DFT results

## H2O adsorbed on bare Rh(111), coverage 1.01 per nm², intact
r2SCAN+rVV10 results
net Bader charge of the adsorbate: 0.06 e
adsorbate-induced work-function shift, Δφ: -0.53 eV

## CCH₂CH₂C* dissociation to 2 CH₂C* on Ir(111)
optB88-vdW//rev-vdW-DF2 results
remark: not checked against measurements
ΔE of reaction with adsorbates at infinite separation: 0.09 eV

## OH/NH-terminated β-Si₃N₄(0001) (6.0 OH/nm², 6.0 NH/nm²), etch step (*N)SiF3 + HCl(g) → *NH + SiClF3(g) (HCl breaking the last Si-N back bond; once the site has reacted with 2 HF), cell area 1.50 nm²
rev-vdW-DF2//r2SCAN+rVV10 results
remark: r2SCAN+rVV10 missed its lab check on barriers; the reference surface relaxed to a lower form; the surface is metastable, as it has a lower form
energy barrier from the adsorbed reactants to the transition state: 1.00 eV
barrier height relative to the separated reactants: 0.58 eV
reverse barrier from the adsorbed products: 1.08 eV

## H-covered Mo₅Si₃(110) surface with Si termination (atomic H adlayer), supercell area of 1.01 nm²
optB88-vdW//rev-vdW-DF2 results
remark: not checked against measurements
mean energy of formation per adsorbate from H₂(g) at 1.0 per nm²: -0.52 eV
mean energy of formation per adsorbate from H₂(g) at 4.0 per nm²: -0.42 eV
mean energy of formation per adsorbate from H₂(g) at 6.0 per nm²: -0.34 eV
mean energy of formation per adsorbate from H₂(g) at 8.0 per nm²: -0.29 eV
mean energy of formation per adsorbate from H₂(g) at 9.9 per nm²: -0.24 eV
mean energy of formation per adsorbate from H₂(g) at 11.9 per nm²: -0.20 eV

## gaseous CoCp(CO)(N2), name: carbonyl(cyclopentadienyl)(dinitrogen)cobalt
ωB97M-V//ωB97X-D3(BJ) results
remark: not checked against measurements; the double hybrid and the other functionals disagree; a ground state's spin is unsure
adiabatic IE: 6.49 eV

## amorphous TiO2 with 4.1 OH per nm², reaction O-[C3H9Si]* + MoO2Cl2 → O-MoOCl2(O[C3H9Si])* at a full inhibitor layer of (dimethylamino)trimethylsilane (bound by SiMe3(NMe2) + H* → SiC3H9* + C2H7N; 3.4 per nm²), 1.46 nm² cell
HSE06-D3(BJ)//r2SCAN+rVV10 results
remark: not checked against measurements; one patch of a glass that a learned potential made
TS energy relative to separated reactants: 0.72 eV
E_a from the adsorbed state: 1.34 eV
energy of the adsorbed products relative to the separated reactants: -0.64 eV

## amorphous HfO₂ bearing 6.7 OH per nm², with adsorbed HCOOH, associative (non-dissociative) adsorption at 0.84 nm⁻²
RPBE-D3//r2SCAN+rVV10 results
remark: not checked against measurements; one small patch, and a learned potential made the glass; at best metastable, as a reacted form is lower in r2SCAN+rVV10
E_slab+ads − E_slab − E_ads,free: -0.92 eV

## single Zn adatom on a free-standing pristine 1T-SnS₂ monolayer
r2SCAN+rVV10 results
remark: this method missed its lab check
−ΔE_ads at the most stable site, relative to the free atom: 1.18 eV
most favourable site energy per Zn atom relative to bulk Zn: 0.51 eV

## Si substituting for Mo at the coincidence interface of tetragonal MoSi2(110) with TiN(001), Mo replaced by an antisite 1.2 Å from the interface, coverage one antisite per 1.06 nm², 6 and 12 surface cells matched, relative rotation 1.7°, TiN strained 2.7% and -3.8%
r2SCAN results
remark: not checked against measurements; an idealized interface, with no sites tried inside the TiN
energy of the segregated solute minus that of the solute on a substitutional site in bulk MoSi₂: -3.30 eV

## perovskite-type SrTiO₃, (001) film clamped to the lattice of SrNbO3, space group Ima2, pseudocubic axes a ≤ b, single domain at 0 K and fixed strain
r2SCAN+rVV10 with PBEsol's Born charges and ε∞ results
remark: this method missed its lab check; the cell is polar, so this may be a frozen ferroelectric's response; omits the quantum motion that keeps real SrTiO3 non-polar
large-signal out-of-plane permittivity over ±1 MV/cm: 60.5
through-thickness polarization induced by a 1 MV/cm field: 5.27 μC/cm²
energy stored per unit volume at a through-thickness field of 1 MV/cm: 2.61 J/cm³

## clean Si0.25Ge0.75(001)-2×1, band of the Si-Si stretch of SiH3 bonded to Si (mixed with the motion of the slab's own bonds; one mode per cell) at the reacting site after the step SiH4(g) → SiH3* + H* (at the two atoms of one dimer (bare Si and bare Si)), 2.5 nm² cell
r2SCAN+rVV10 results
remark: the product may have lower forms
average bond length for the stretching mode: 2.331 Å
interatomic force constant along the bond axis, from the Cartesian Hessian: 9.3 eV/Å²
fraction of the band's vibrational character from the assigned motion: 70 %

## hawleyite (cadmium(II) sulfide), P_S defect
HSE06 results
closest phosphorus–sulfur distance, charge state +2: 2.11 Å
P dopant offset from the lattice site at q = +2: 1.11 Å
closest phosphorus–sulfur distance, charge state +1: 2.21 Å
P dopant offset from the lattice site at q = +1: 0.70 Å
closest phosphorus–cadmium distance, charge state 0: 2.51 Å
P dopant offset from the lattice site at q = 0: 0.06 Å

## aqueous oxidation of the Ge-Ge bond of GeH(SiH3)2-GeH3 (a cluster model of SiGe) by peracetic acid, oxidation by a one-step mechanism, 1 mol dm⁻³ etchant, 3 explicit water molecules added
ωB97M-V/SMD//B3LYP-D4 results
remark: this method missed its lab check
ΔE_elec of the reactant complex vs. separated reactants: -34.7 kJ mol⁻¹
ΔE_el(separated reactants → product complex): -383.3 kJ mol⁻¹

## the gas-phase dissociative ionization e⁻ + FeCl2(CO)2 → FeCl(CO)2⁺ + Cl + 2 e⁻
r2SCAN-D4//ωB97X-D3(BJ) results
remark: not checked against measurements
thermochemical threshold at 0 K: 11.36 eV

## interstitially incorporated Al in amorphous Zr₂Al₂O₇, total charge +3, E_F halfway between the band edges, sample mean over cells with the metal at each cell's lowest-energy site
r2SCAN results
remark: not checked against measurements; a learned potential made the glass
solution energy referenced to bulk Al: -3.40 eV
solution energy relative to a free Al atom: -6.98 eV

## zincblende Al₀.₇₅Sc₀.₂₅N containing substitutional Zn (8.33 at.%, cation basis) and O (8.33 at.%, anion basis), zero external stress, random alloy modelled by one Al₃₂Sc₁₂Zn₄N₄₄O₄ SQS
r2SCAN+rVV10 results
mean Bader charge on Al atoms: 2.49 e
mean Bader charge on Sc atoms: 1.88 e
mean Bader charge on Zn atoms: 1.08 e
mean Bader charge on N atoms: -2.28 e
mean Bader charge on O atoms: -1.50 e